Calculated properties

LDA run on SrGe2I3Br3 [Cm] (remark: doubtful: it includes the strain energy of another functional's geometry) finished: mixing energy relative to SrGe₂Br₆ and SrGe₂I₆ in the C2/m structure = 1.052 meV per atom